Simulation summary

cubic ordered Ga<sub>0.5</sub>Al<sub>0.5</sub>Ni (#225); PET-OMat-S (machine-learned potential); formation energy per atom -0.51 eV atom⁻¹
cubic SrPbZrTiO<sub>6</sub> (#216), ε<sub>biax</sub> = +1.2% in the (001) plane; GGA-PBE; volume per atom 13.6 Å^3/atom
gallium(II) sulfide, freestanding sheet; HSE06; computed direct gap E<sub>g</sub>,dir 3.683 eV
monoclinic FeTi<sub>2</sub>S<sub>2</sub>Se<sub>2</sub> (#12); GFN1-xTB (tight binding) (remark: doubtful: it relaxed to a cell whose proportions differ from the given one's by over 8%); volume per atom 16.1 Å^3/atom
monoclinic HfZrTi<sub>2</sub>O<sub>8</sub> (#3); TPSS (remark: doubtful: it includes the strain energy of another functional's geometry); formation energy per atom -3.26 eV atom⁻¹
C54 titanium disilicide (#70), uniaxial strain ∥ [001]: -0.5%; GGA-PBE; near-Fermi-level density of states (DOS, window half-width ≈ 0.2 eV) 0.368 states/eV per atom; energy difference ΔE with respect to the unstrained lattice 0.438 meV/atom; applied uniaxial stress (σ > 0 for tension) -1.975 GPa
trigonal tin nitride (#159); RPBE; conduction-band effective mass 0.11 m_0
Li2CdPd (Fm-3m), on the lattice of Li2CdPb; PET-OMat-S (machine-learned potential) (remark: without LO-TO splitting); highest phonon wavenumber at q = 0 (without LO–TO splitting) 257 cm-1
hexagonal TaMo<sub>3</sub>Se<sub>8</sub> (#187), ε<sub>biax</sub> = +0.8% in the (0001) plane; GFN1-xTB (tight binding); near-Fermi-level density of states (DOS, window half-width ≈ 0.4 eV) 0.288 states/eV per atom; energy difference ΔE with respect to the unstrained lattice 1.334 meV/atom; direction-averaged in-plane stress σ<sub>ip</sub> (positive for tension) 1.247 GPa
tetragonal tantalum arsenide (#109), ε<sub>biax</sub> = -1.5% in the (110) plane; GGA-PBEsol; energy difference ΔE with respect to the unstrained lattice 10.91 meV/atom; direction-averaged in-plane stress σ<sub>ip</sub> (positive for tension) -7.060 GPa
rhombohedral BiAlO<sub>3</sub> (#160), ε<sub>biax</sub> = -1.5% in the (0001) plane; PBE+D3(BJ); volume per atom 10.9 Å^3/atom
ScGa2AlN4 (Pm); LDA; hole effective mass (harmonic mean over directions) 2.490 m_0
CdZnTe2 (R3m); revTPSS; hole effective mass (harmonic mean over directions) 0.185 m_0
orthorhombic NaCuH<sub>2</sub>S<sub>2</sub> (#49); WC (remark: doubtful: it relaxed to a cell whose proportions differ from the given one's by over 8%); formation energy per atom -0.47 eV atom⁻¹
tetragonal BaCaTi<sub>2</sub>O<sub>6</sub> (#123), ε<sub>biax</sub> = -1.6% in the (110) plane; GGA-PBEsol; computed direct gap E<sub>g</sub>,dir 1.946 eV
monoclinic InScSi<sub>2</sub>O<sub>7</sub> (#5); GGA-PBEsol; ρ<sub>calc</sub> 4.197 g/cm^3; average distance from each atom to its closest neighbor 1.720 Å; a 6.571 Å; b-axis lattice constant 8.582 Å; unit cell dimension c 4.717 Å; β angle of the conventional unit cell 102.7 °